Relaxed structures from a DFT study of these cases:
- an N vacancy with added H near the interface of SiO2 on the polar faces of GaN
- an N vacancy near the interface of SiO2 on the polar faces of GaN

They can include metastable forms and reference structures, such as a clean host or a free molecule. Learned potentials proposed many of the starting structures, and made any amorphous part.

A periodic cell (Ga79H7N74O73Si33, charge +1, net moment 1 μB), relaxed in r2SCAN:
266
Lattice="11.4786 0 0 -0.4415 11.4701 0 0.483 -0.349 25.1699" pbc="T T T"
N 8.426 7.232 0.51
N 2.263 8.879 0.456
N 4.556 11.137 0.617
N 9.34 4.212 0.719
N 3.182 5.763 0.734
N 0.08 6.511 0.732
N 5.374 8.033 0.706
N 6.209 4.909 0.765
N 10.671 9.592 0.842
N 7.684 10.371 0.842
N 1.846 0.487 0.864
N 10.272 1.217 0.924
N 7.155 1.952 0.913
N 0.967 3.499 0.867
N 4.065 2.754 0.985
Ga 4.033 9.373 1.231
Ga 7.973 5.465 1.277
Ga 1.84 7.092 1.281
Ga 10.213 7.764 1.264
Ga 7.162 8.569 1.333
Ga 0.988 10.118 1.338
Ga 6.722 0.136 1.388
Ga 3.678 0.911 1.357
Ga 8.934 2.461 1.45
Ga 11.08 4.77 1.377
Ga 4.954 6.228 1.391
Ga 0.523 1.734 1.514
Ga 5.837 3.213 1.54
Ga 2.718 4.028 1.457
Ga 9.412 10.915 1.502
N 4.04 9.345 3.238
N 3.63 0.921 3.345
N 11.097 4.755 3.338
N 8.009 5.527 3.277
N 4.932 6.283 3.337
N 1.847 7.075 3.268
N 10.202 7.804 3.26
N 7.142 8.562 3.293
N 0.974 10.098 3.303
N 6.703 0.148 3.354
N 0.536 1.711 3.437
N 8.902 2.47 3.406
N 2.715 4.011 3.393
N 9.369 10.874 3.431
N 5.817 3.221 3.458
Ga 0.07 6.553 3.919
Ga 5.362 8.078 3.93
Ga 2.297 8.839 3.949
Ga 1.864 0.409 3.975
Ga 10.24 1.202 4.03
Ga 7.141 1.928 4.016
Ga 4.03 2.71 4.014
Ga 0.947 3.508 4.016
Ga 9.328 4.272 3.976
Ga 6.264 5.027 3.993
Ga 3.159 5.803 3.973
Ga 8.46 7.291 3.95
Ga 10.692 9.568 3.958
Ga 7.585 10.345 3.973
Ga 4.493 11.108 3.966
N 1.841 0.414 5.933
N 9.322 4.277 5.937
N 3.159 5.797 5.93
N 0.069 6.551 5.899
N 8.453 7.306 5.93
N 5.365 8.077 5.913
N 2.291 8.842 5.921
N 10.693 9.582 5.92
N 7.577 10.353 5.935
N 4.488 11.115 5.939
N 10.234 1.196 5.982
N 7.119 1.943 5.959
N 4.018 2.725 5.972
N 0.938 3.499 5.954
N 6.245 5.032 5.952
Ga 8.885 2.482 6.542
Ga 9.358 10.852 6.54
Ga 6.697 0.157 6.571
Ga 3.597 0.922 6.564
Ga 0.541 1.706 6.577
Ga 5.799 3.239 6.56
Ga 2.689 4.024 6.581
Ga 11.096 4.771 6.565
Ga 7.999 5.53 6.593
Ga 4.917 6.3 6.581
Ga 1.829 7.061 6.557
Ga 10.226 7.816 6.555
Ga 7.125 8.58 6.56
Ga 4.049 9.338 6.582
Ga 0.966 10.112 6.576
N 6.703 0.164 8.537
N 3.59 0.93 8.523
N 0.551 1.706 8.541
N 8.863 2.487 8.475
N 5.784 3.247 8.518
N 2.653 4.038 8.53
N 11.085 4.761 8.518
N 1.819 7.06 8.508
N 10.207 7.827 8.534
N 7.125 8.589 8.546
N 9.37 10.848 8.491
N 7.976 5.531 8.587
N 4.91 6.299 8.56
N 4.056 9.336 8.569
N 0.97 10.125 8.551
Ga 10.213 1.208 9.011
Ga 7.113 1.972 9.136
Ga 3.985 2.755 9.076
Ga 9.337 4.238 9.147
Ga 8.448 7.321 9.105
Ga 4.485 11.153 9.133
Ga 1.851 0.428 9.227
Ga 0.906 3.498 9.231
Ga 6.189 5.005 9.214
Ga 3.131 5.798 9.213
Ga 0.058 6.54 9.152
Ga 5.385 8.054 9.207
Ga 2.26 8.817 9.166
Ga 10.697 9.598 9.186
Ga 7.617 10.376 9.156
N 10.175 1.24 10.892
N 3.932 2.794 10.968
N 7.08 1.975 11.096
N 9.3 4.237 11.088
N 0.042 6.551 11.057
O 8.353 7.292 11.114
N 2.292 8.807 11.124
N 7.692 10.382 11.111
N 4.479 11.166 11.126
N 0.824 3.475 11.244
N 3.132 5.798 11.151
N 5.412 8.072 11.241
N 10.758 9.612 11.174
N 1.887 0.449 11.288
N 6.153 4.984 11.254
Ga 4.041 9.363 11.503
Ga 7.95 5.436 11.634
Ga 9.489 10.967 11.649
Ga 6.738 0.183 11.711
Ga 3.696 1.072 11.737
Ga 0.389 1.614 11.705
Ga 8.872 2.432 11.687
Ga 5.666 3.129 11.723
Ga 2.64 4.012 11.823
Ga 11.025 4.852 11.891
Ga 1.791 7.025 11.858
Ga 10.333 7.84 11.895
Ga 7.14 8.698 11.893
Ga 1.052 10.099 11.932
Ga 4.837 6.285 11.953
O 10.963 0.335 13.152
O 4.902 2.039 13.202
H 2.683 3.922 13.347
H 1.567 6.913 13.374
O 6.203 11.27 13.445
O 8.957 2.004 13.46
O 8.381 5.424 13.465
O 7.379 8.891 13.682
O 1.501 9.792 13.665
O 4.923 6.278 13.785
Si 10.017 5.384 14.087
Si 9.847 0.909 14.248
H 7.738 5.687 14.172
Si 7.084 10.332 14.406
O 3.31 8.083 14.745
O 8.522 11.086 14.705
Si 5.029 2.409 14.8
O 6.203 3.574 14.83
Si 2.459 9.465 14.906
O 3.582 10.646 14.963
O 10.092 4.113 15.064
Si 4.021 6.663 15.08
O 9.913 6.67 15.112
O 3.608 2.964 15.324
O 2.863 5.521 15.304
O 10.661 1.592 15.469
O 5.476 1.186 15.745
O 1.037 3.499 15.662
O 6.137 10.218 15.728
O 7.575 5.741 15.819
Si 2.553 4.045 15.909
Si 10.975 3.103 15.975
Si 4.769 11.066 15.992
Si 6.912 4.229 16.139
Si 8.793 6.813 16.293
O 1.656 9.383 16.293
O 4.898 6.788 16.478
O 8.441 8.388 16.509
O 8 3.208 16.72
O 10.643 9.841 16.853
O 5.746 4.45 17.227
Si 9.153 9.55 17.428
O 10.459 3.228 17.516
O 2.695 4.135 17.488
Si 0.63 9.528 17.509
O 4.248 10.781 17.492
O 8.2 10.849 17.619
O 9.283 6.291 17.737
Si 5.392 5.938 17.794
Si 8.917 3.103 18.069
O 0.601 8.138 18.358
O 1.098 10.757 18.473
O 6.771 6.412 18.552
O 8.654 1.706 18.805
Si 8.092 0.196 18.936
Si 2.869 4.864 18.901
O 4.199 5.809 18.866
Si 4.943 -0.223 19.029
Si 8.282 5.906 18.976
O 9.438 9.063 18.952
O 6.505 0.174 19.081
O 8.449 4.291 19.078
O 1.589 5.792 19.218
O 4.107 1.138 19.311
Si 1.088 7.267 19.644
O 3.038 3.641 19.915
Si 1.286 -0.158 19.987
O 4.095 10.016 20.026
O 1.706 1.394 20.191
Si 3.192 2.081 20.271
O 2.348 8.031 20.297
Si 9.525 10.011 20.283
O 8.222 10.957 20.28
O 10.771 11.037 20.32
O 8.733 6.586 20.355
O 11.335 7.047 20.695
Si 2.928 9.383 20.977
O 1.74 10.48 21.04
Si 9.852 7.307 21.286
O 9.605 8.902 21.437
O 3.933 2.185 21.697
O 5.331 0.042 22.344
O 3.254 8.971 22.52
Si 4.811 1.475 22.831
O 9.634 6.723 22.804
O 5.738 8.969 23.424
O 4.891 4.479 23.525
O 1.106 7.661 23.513
O 6.021 2.243 23.6
O 9.744 2.246 23.634
O 8.331 4.429 23.649
O 11.038 4.601 23.564
O 2.3 5.054 23.572
O 1.093 1.217 23.745
O 6.955 6.582 23.663
O 7.765 -0.231 23.81
O 4.254 6.922 23.813
Si 2.26 8.726 23.801
O 8.343 8.653 23.794
Ga 5.579 10.707 23.794
O 9.894 10.678 23.83
Ga 0.739 5.913 23.94
Si 8.513 7.065 23.928
O 1.592 10.217 23.883
O 3.677 1.029 23.973
Ga 6.574 4.013 23.984
Ga 10.828 0.918 24.118
Si 9.76 3.785 24.063
Si 3.748 5.396 24.105
Si 5.712 7.569 24.102
Si 8.427 10.183 24.237
Si 2.276 0.294 24.271
H 1.462 3.098 25.013
H 11.103 9.366 24.995
H 7.608 1.575 25.056
H 4.625 2.436 25.139

A periodic cell (Ga79H7N74O73Si33, charge +1, net moment 1 μB), relaxed in r2SCAN:
266
Lattice="11.4786 0 0 -0.4415 11.4701 0 0.483 -0.349 25.1699" pbc="T T T"
N 8.433 7.239 0.518
N 2.27 8.885 0.456
N 4.566 11.145 0.613
N 9.349 4.218 0.718
N 3.192 5.769 0.732
N 0.087 6.515 0.731
N 5.383 8.043 0.703
N 6.218 4.917 0.764
N 10.68 9.597 0.843
N 7.694 10.38 0.843
N 1.854 0.492 0.868
N 10.283 1.222 0.923
N 7.165 1.959 0.91
N 0.979 3.505 0.866
N 4.076 2.761 0.984
Ga 4.043 9.381 1.228
Ga 7.983 5.47 1.278
Ga 1.849 7.096 1.278
Ga 10.223 7.769 1.265
Ga 7.171 8.579 1.335
Ga 0.996 10.123 1.339
Ga 6.731 0.144 1.385
Ga 3.689 0.918 1.352
Ga 8.945 2.466 1.448
Ga 11.09 4.775 1.375
Ga 4.965 6.236 1.387
Ga 0.533 1.741 1.514
Ga 5.848 3.22 1.538
Ga 2.729 4.035 1.454
Ga 9.422 10.922 1.502
N 4.054 9.352 3.236
N 3.645 0.929 3.342
N 11.111 4.761 3.336
N 8.024 5.533 3.276
N 4.947 6.291 3.334
N 1.861 7.081 3.264
N 10.216 7.811 3.261
N 7.155 8.57 3.294
N 0.987 10.105 3.304
N 6.717 0.156 3.353
N 0.549 1.719 3.437
N 8.916 2.475 3.405
N 2.729 4.018 3.391
N 9.383 10.882 3.431
N 5.833 3.227 3.455
Ga 0.085 6.559 3.916
Ga 8.473 7.297 3.949
Ga 5.376 8.085 3.928
Ga 2.312 8.845 3.945
Ga 1.878 0.417 3.971
Ga 10.255 1.209 4.03
Ga 7.156 1.935 4.016
Ga 4.046 2.718 4.011
Ga 0.961 3.515 4.015
Ga 9.342 4.277 3.974
Ga 6.279 5.033 3.99
Ga 3.174 5.811 3.969
Ga 10.706 9.575 3.957
Ga 7.599 10.353 3.972
Ga 4.508 11.116 3.963
N 1.859 0.424 5.93
N 9.34 4.282 5.934
N 6.264 5.038 5.947
N 3.179 5.806 5.926
N 0.087 6.558 5.894
N 8.47 7.312 5.928
N 5.384 8.083 5.912
N 2.309 8.849 5.916
N 10.709 9.591 5.919
N 7.596 10.36 5.935
N 4.507 11.123 5.937
N 10.252 1.204 5.982
N 7.138 1.95 5.96
N 4.038 2.734 5.968
N 0.955 3.507 5.953
Ga 8.905 2.49 6.545
Ga 10.246 7.821 6.55
Ga 9.377 10.862 6.538
Ga 6.716 0.165 6.57
Ga 3.616 0.932 6.558
Ga 0.56 1.716 6.575
Ga 5.819 3.249 6.561
Ga 2.709 4.032 6.574
Ga 11.112 4.78 6.564
Ga 8.018 5.534 6.592
Ga 4.938 6.304 6.578
Ga 1.846 7.067 6.554
Ga 7.144 8.587 6.557
Ga 4.066 9.345 6.575
Ga 0.985 10.12 6.567
N 6.727 0.17 8.541
N 3.614 0.941 8.516
N 0.574 1.717 8.542
N 8.887 2.493 8.479
N 5.81 3.259 8.519
N 2.679 4.049 8.52
N 11.101 4.772 8.514
N 1.839 7.066 8.504
N 10.23 7.832 8.524
N 7.147 8.597 8.549
N 0.993 10.134 8.54
N 9.39 10.859 8.494
N 8 5.534 8.578
N 4.938 6.301 8.556
N 4.075 9.344 8.563
Ga 10.237 1.219 9.015
Ga 7.135 1.983 9.133
Ga 4.01 2.767 9.072
Ga 8.473 7.317 9.095
Ga 7.641 10.383 9.149
Ga 4.504 11.162 9.124
Ga 1.877 0.434 9.212
Ga 0.93 3.522 9.218
Ga 9.357 4.247 9.165
Ga 6.225 5.015 9.232
Ga 3.157 5.807 9.204
Ga 0.078 6.546 9.159
Ga 5.399 8.057 9.186
Ga 2.278 8.823 9.159
Ga 10.721 9.602 9.172
N 10.214 1.243 10.904
N 3.959 2.805 10.962
N 7.101 1.977 11.096
N 9.325 4.227 11.093
N 3.162 5.813 11.136
N 0.062 6.561 11.064
O 8.376 7.318 11.087
N 2.313 8.819 11.117
N 10.787 9.617 11.144
N 7.718 10.385 11.135
N 4.499 11.176 11.114
N 0.86 3.506 11.223
N 5.425 8.078 11.237
N 1.914 0.456 11.289
N 6.188 4.992 11.264
Ga 4.058 9.376 11.49
Ga 0.444 1.66 11.626
Ga 6.752 0.194 11.692
Ga 3.722 1.088 11.741
Ga 8.899 2.436 11.691
Ga 5.691 3.142 11.724
Ga 7.989 5.415 11.749
Ga 9.531 10.966 11.655
Ga 2.669 4.032 11.81
Ga 7.167 8.671 11.766
Ga 1.815 7.031 11.854
Ga 10.357 7.85 11.887
Ga 1.062 10.102 11.922
Ga 11.043 4.868 11.953
Ga 4.86 6.277 11.96
O 10.9 0.21 13.19
O 4.904 2.02 13.196
H 2.727 3.958 13.332
O 8.89 1.896 13.438
H 1.633 6.922 13.372
O 6.156 11.172 13.408
O 8.426 5.667 13.463
O 7.306 8.895 13.73
O 1.47 9.763 13.657
O 4.9 6.341 13.787
Si 9.92 5.404 14.084
Si 9.828 0.868 14.253
H 7.518 8.127 14.284
Si 7.01 10.429 14.506
Si 5.002 2.429 14.791
O 6.177 3.58 14.802
O 3.293 8.102 14.806
O 8.458 11.081 14.79
Si 2.412 9.464 14.915
O 10 4.053 14.981
O 3.513 10.672 14.97
Si 4.009 6.674 15.102
O 10.015 6.607 15.226
O 3.564 2.96 15.297
O 2.862 5.524 15.323
O 10.659 1.577 15.439
O 0.987 3.536 15.617
O 5.442 1.193 15.736
O 6.044 10.226 15.771
Si 10.924 3.114 15.916
Si 2.512 4.043 15.896
O 7.63 5.703 15.95
Si 4.668 11.098 16.022
Si 6.919 4.226 16.109
O 1.602 9.403 16.294
Si 8.851 6.734 16.357
O 4.91 6.791 16.484
O 8.434 8.328 16.476
O 7.942 3.127 16.693
O 10.596 9.833 16.865
O 5.727 4.427 17.189
Si 9.111 9.501 17.427
O 10.413 3.229 17.463
O 2.643 4.086 17.48
Si 0.588 9.537 17.519
O 4.156 10.811 17.514
O 8.131 10.782 17.61
Si 5.39 5.903 17.787
O 9.316 6.325 17.845
Si 8.878 3.063 18.026
O 0.577 8.154 18.375
O 1.052 10.775 18.473
O 6.748 6.371 18.591
O 8.652 1.658 18.77
O 4.174 5.765 18.837
Si 8.055 0.164 18.921
Si 2.833 4.841 18.881
O 8.413 4.248 19.042
Si 8.261 5.868 19.009
O 9.391 9.022 18.951
Si 4.899 -0.215 19.052
O 6.465 0.167 19.063
O 1.562 5.789 19.184
O 4.074 1.145 19.348
Si 1.065 7.255 19.64
O 2.976 3.634 19.92
Si 1.243 -0.173 20
O 4.062 10.012 20.035
O 1.669 1.374 20.234
Si 3.146 2.082 20.301
O 2.334 8.001 20.305
Si 9.482 9.978 20.278
O 8.177 10.923 20.267
O 10.726 11.008 20.32
O 8.702 6.51 20.415
O 11.313 7.029 20.692
Si 2.898 9.362 20.977
O 1.693 10.441 21.035
Si 9.832 7.275 21.296
O 9.563 8.869 21.431
O 3.901 2.201 21.72
O 5.335 0.061 22.334
O 3.247 8.971 22.52
Si 4.807 1.487 22.832
O 9.652 6.724 22.832
O 5.74 8.978 23.417
O 4.9 4.491 23.52
O 1.105 7.667 23.518
O 9.749 2.246 23.636
O 6.019 2.253 23.599
O 8.339 4.43 23.647
O 11.051 4.594 23.563
O 2.308 5.065 23.571
O 1.104 1.222 23.746
O 6.963 6.588 23.666
O 7.771 -0.226 23.807
O 4.262 6.932 23.814
Si 2.26 8.729 23.805
O 8.345 8.659 23.802
Ga 5.584 10.717 23.782
O 9.9 10.681 23.827
Ga 0.742 5.916 23.938
Si 8.52 7.072 23.939
O 1.594 10.221 23.887
O 3.689 1.022 23.982
Ga 6.581 4.022 23.981
Ga 10.837 0.921 24.117
Si 9.768 3.786 24.061
Si 3.756 5.406 24.102
Si 5.721 7.579 24.099
Si 8.433 10.191 24.238
Si 2.282 0.296 24.276
H 1.473 3.104 25.011
H 11.112 9.371 24.995
H 7.62 1.582 25.053
H 4.64 2.443 25.138

A periodic cell (Ga79H7N74O73Si33, charge +1, net moment 1 μB), relaxed in r2SCAN:
266
Lattice="11.4786 0 0 -0.4415 11.4701 0 0.483 -0.349 25.1699" pbc="T T T"
N 8.432 7.227 0.508
N 2.269 8.875 0.454
N 4.561 11.133 0.611
N 9.346 4.207 0.716
N 3.187 5.76 0.73
N 0.085 6.507 0.725
N 5.38 8.031 0.7
N 6.214 4.906 0.763
N 10.677 9.586 0.839
N 7.69 10.368 0.841
N 1.851 0.484 0.864
N 10.28 1.213 0.919
N 7.161 1.948 0.908
N 0.974 3.495 0.862
N 4.07 2.751 0.982
Ga 4.039 9.37 1.223
Ga 3.684 0.907 1.348
Ga 7.98 5.46 1.27
Ga 1.845 7.088 1.273
Ga 10.218 7.759 1.256
Ga 7.168 8.565 1.325
Ga 0.993 10.114 1.332
Ga 6.727 0.132 1.379
Ga 8.94 2.455 1.442
Ga 11.087 4.766 1.367
Ga 4.959 6.225 1.382
Ga 0.528 1.73 1.51
Ga 5.843 3.208 1.533
Ga 2.724 4.026 1.451
Ga 9.419 10.912 1.495
N 4.045 9.341 3.233
N 6.709 0.144 3.347
N 3.637 0.917 3.34
N 11.106 4.75 3.33
N 8.017 5.521 3.273
N 4.937 6.279 3.33
N 1.854 7.071 3.263
N 10.209 7.799 3.257
N 7.148 8.558 3.29
N 0.98 10.094 3.3
N 0.542 1.707 3.434
N 8.909 2.462 3.4
N 2.722 4.007 3.389
N 9.377 10.87 3.425
N 5.824 3.214 3.451
Ga 0.079 6.546 3.91
Ga 8.467 7.285 3.942
Ga 5.366 8.073 3.919
Ga 2.303 8.835 3.943
Ga 1.871 0.405 3.968
Ga 10.248 1.195 4.026
Ga 7.148 1.922 4.009
Ga 4.037 2.705 4.006
Ga 0.954 3.503 4.011
Ga 9.338 4.263 3.964
Ga 6.268 5.02 3.98
Ga 3.166 5.799 3.967
Ga 10.7 9.564 3.95
Ga 7.593 10.342 3.962
Ga 4.501 11.105 3.958
N 1.849 0.409 5.928
N 0.946 3.494 5.949
N 9.336 4.263 5.924
N 6.247 5.022 5.939
N 3.169 5.793 5.928
N 0.08 6.543 5.893
N 8.461 7.299 5.929
N 5.368 8.071 5.905
N 2.296 8.838 5.918
N 10.701 9.578 5.916
N 7.586 10.351 5.926
N 4.497 11.112 5.934
N 10.243 1.186 5.979
N 7.127 1.937 5.954
N 4.024 2.72 5.966
Ga 8.894 2.471 6.536
Ga 10.244 7.81 6.536
Ga 7.126 8.582 6.537
Ga 9.366 10.845 6.538
Ga 6.706 0.152 6.568
Ga 3.605 0.918 6.557
Ga 0.55 1.702 6.572
Ga 5.805 3.231 6.553
Ga 2.697 4.018 6.576
Ga 11.105 4.765 6.561
Ga 8.005 5.507 6.564
Ga 4.927 6.293 6.575
Ga 1.839 7.055 6.553
Ga 4.054 9.336 6.571
Ga 0.973 10.11 6.571
N 6.716 0.153 8.539
N 3.599 0.925 8.516
N 0.561 1.703 8.536
N 8.874 2.473 8.469
N 5.792 3.236 8.511
N 2.662 4.036 8.525
N 11.093 4.759 8.515
N 7.982 5.504 8.549
N 1.83 7.056 8.506
N 10.227 7.821 8.53
N 7.128 8.586 8.527
N 9.377 10.834 8.495
N 4.928 6.294 8.562
N 4.059 9.34 8.562
N 0.976 10.123 8.55
Ga 10.226 1.198 9.006
Ga 8.462 7.296 8.981
Ga 7.124 1.964 9.133
Ga 3.991 2.75 9.073
Ga 9.346 4.228 9.148
Ga 4.495 11.157 9.133
Ga 1.862 0.429 9.222
Ga 0.913 3.497 9.235
Ga 6.205 4.984 9.214
Ga 3.145 5.792 9.206
Ga 0.072 6.529 9.159
Ga 5.38 8.065 9.18
Ga 2.265 8.816 9.16
Ga 10.708 9.592 9.19
Ga 7.626 10.364 9.165
H 7.066 7.056 10.796
N 10.202 1.213 10.885
N 3.933 2.786 10.961
O 8.013 7.186 11.009
N 7.089 1.979 11.094
N 9.331 4.192 11.069
N 3.15 5.794 11.142
N 0.069 6.542 11.066
N 2.303 8.811 11.118
N 7.706 10.393 11.129
N 4.492 11.169 11.126
N 0.835 3.476 11.24
N 10.794 9.617 11.183
N 1.905 0.457 11.289
N 6.153 4.961 11.257
N 5.422 8.078 11.256
Ga 4.043 9.37 11.497
Ga 6.744 0.209 11.727
Ga 0.405 1.622 11.697
Ga 8.903 2.402 11.675
Ga 5.656 3.118 11.729
Ga 9.512 10.961 11.674
Ga 3.709 1.076 11.753
Ga 2.643 4.006 11.82
Ga 7.95 5.23 11.811
Ga 1.836 7.019 11.858
Ga 1.09 10.125 11.935
Ga 11.026 4.846 11.966
Ga 4.838 6.259 11.986
Ga 10.531 7.876 11.998
Ga 7.06 8.83 12.024
O 10.956 0.31 13.165
O 4.898 2.03 13.201
H 2.708 3.951 13.343
O 8.943 1.966 13.442
H 1.585 6.956 13.372
O 6.191 11.213 13.442
O 8.395 5.481 13.492
O 1.485 9.788 13.67
O 4.871 6.289 13.796
O 7.397 8.902 13.775
Si 9.902 5.387 14.103
Si 9.851 0.91 14.263
Si 7.08 10.354 14.476
Si 5.024 2.445 14.803
O 6.196 3.597 14.797
O 3.295 8.104 14.761
O 8.509 11.113 14.753
Si 2.45 9.484 14.92
O 3.57 10.67 14.956
O 10.067 4.095 15.05
Si 4 6.68 15.107
O 9.957 6.669 15.146
O 3.591 2.991 15.302
O 2.838 5.544 15.336
O 10.681 1.598 15.46
O 5.458 1.214 15.743
O 1.025 3.517 15.667
O 6.112 10.26 15.775
Si 2.538 4.058 15.922
O 7.591 5.77 15.925
Si 10.961 3.12 15.968
Si 4.736 11.103 16.008
Si 6.927 4.279 16.095
Si 8.802 6.828 16.294
O 1.653 9.424 16.305
O 4.881 6.82 16.491
O 8.452 8.416 16.498
O 7.97 3.201 16.69
O 10.646 9.872 16.864
O 5.731 4.465 17.179
Si 9.155 9.562 17.432
O 10.435 3.228 17.507
O 2.692 4.11 17.502
Si 0.627 9.555 17.524
O 4.194 10.822 17.499
O 8.202 10.863 17.624
Si 5.398 5.94 17.784
O 9.304 6.37 17.77
Si 8.884 3.116 18.038
O 0.61 8.161 18.363
O 1.092 10.78 18.495
O 6.756 6.423 18.571
O 8.62 1.727 18.799
Si 8.083 0.211 18.933
Si 2.869 4.867 18.902
O 4.201 5.801 18.857
Si 4.927 -0.206 19.037
O 8.435 4.315 19.041
Si 8.28 5.933 18.963
O 9.443 9.084 18.958
O 6.493 0.163 19.071
O 1.589 5.804 19.207
O 4.107 1.159 19.339
Si 1.086 7.275 19.641
O 3.023 3.658 19.938
Si 1.278 -0.146 20.012
O 4.081 10.027 20.028
O 1.703 1.404 20.225
Si 3.185 2.1 20.293
O 2.344 8.031 20.311
Si 9.516 10.026 20.29
O 8.216 10.977 20.282
O 10.764 11.051 20.349
O 8.72 6.584 20.368
O 11.329 7.059 20.69
Si 2.92 9.387 20.98
O 1.731 10.481 21.058
Si 9.844 7.314 21.278
O 9.59 8.909 21.44
O 3.929 2.205 21.719
O 5.341 0.053 22.335
O 3.26 8.981 22.525
Si 4.816 1.479 22.834
O 9.646 6.729 22.805
O 5.744 8.967 23.418
O 4.897 4.478 23.523
O 1.113 7.658 23.511
O 6.025 2.241 23.611
O 9.746 2.24 23.634
O 8.338 4.428 23.648
O 11.045 4.594 23.562
O 2.304 5.051 23.57
O 1.101 1.217 23.746
O 6.96 6.577 23.66
O 7.769 -0.234 23.812
O 4.259 6.921 23.809
O 8.341 8.649 23.799
Si 2.264 8.725 23.798
Ga 5.583 10.705 23.78
O 9.899 10.672 23.831
Ga 0.741 5.911 23.928
Si 8.52 7.061 23.922
O 1.586 10.211 23.891
O 3.687 1.013 23.977
Ga 6.58 4.014 23.977
Ga 10.834 0.913 24.11
Si 9.766 3.78 24.058
Si 3.753 5.395 24.098
Si 5.718 7.566 24.094
Si 8.431 10.18 24.234
Si 2.28 0.288 24.27
H 1.47 3.092 25.008
H 11.11 9.361 24.992
H 7.613 1.572 25.05
H 4.635 2.434 25.136
